DFT results

| compound | case | method | remark | unit-cell dimension a [Å] | b-axis lattice constant [Å] | unit cell parameter c [Å] | formula unit volume V$_{fu}$ [Å^3] | ⟨B–X–B⟩ angle (B = octahedral cation, X = bridging anion) [degrees] |
|---|---|---|---|---|---|---|---|---|
| perovskite (SrTiO$_3$)_8 containing 1 Sr-site Ba and 1 Ti-site Zr | one quasi-random cell, stress-free, space group R3, pseudocubic axes a ≤ b ≤ c | DFT-PBEsol | not checked against measurements | 3.935 | 3.935 | 3.935 | 60.91 | 167.8 |